SnSi2C3 (No. 36) was studied in PBEsol, where its enthalpy of formation equals 0.09 eV per atom.

Within PET-OMat-S (machine-learned potential), GeSi2N4 (No. 160) is found to have an enthalpy of formation of -0.66 eV per atom.

InAlO3 (No. 155) was studied in r2SCAN (remark: doubtful: it includes the strain energy of another functional's geometry), where its enthalpy of formation equals -2.45 eV per atom.

Within PBEsol, Ti4Pt4SiGe3 (P-43m) is found to have an enthalpy of formation of -0.92 eV per atom.